Calculated properties

SnNiMo in P63/mmc by r2SCAN → average volume per atom 15.4 Å3/atom
CuAgCoTi in P4mm, P = 4 GPa by PET-OMat-S (machine-learned potential) → average volume per atom 13.8 Å3/atom
In4ScLuS8 in C2/m by r2SCAN+SOC → average volume per atom 23.9 Å3/atom
RuNb3 in Fm-3m by PBEsol → average volume per atom 16.2 Å3/atom
Al6Pt4RhRu in I4/mmm by SCAN → average volume per atom 13.6 Å3/atom
Ga2In2S3Se in P3m1, P = 3 GPa by rVV10 → average volume per atom 23.8 Å3/atom
Tl2SnSe2O8 in R-3m by PBEsol → average volume per atom 16.1 Å3/atom
Ag4CaP2 in Cmmm, -1.6% (001) biaxial strain by r2SCAN → average volume per atom 18.1 Å3/atom
ordered HgS0.25Se0.75 in R3m by LDA → average volume per atom 27.3 Å3/atom
Be2Cd3Se2Te3 in Imm2, at 2 GPa by PBEsol → average volume per atom 25.7 Å3/atom
ScSbS in P4/nmm by rSCAN → average volume per atom 22.7 Å3/atom
Mg2Ag4Si2SeS7 in Pm by PBEsol → average volume per atom 21.4 Å3/atom
Y2CS in P63/mmc by HSE06 → average volume per atom 19.1 Å3/atom
BiK2CsO4 in I-42m, P = 5 GPa by r2SCAN → average volume per atom 19.8 Å3/atom
SnCd2GeAs4 in I-4 by PBEsol → average volume per atom 26.4 Å3/atom
ZnN6 in P21/c by r2SCAN+D3(BJ) → average volume per atom 13.5 Å3/atom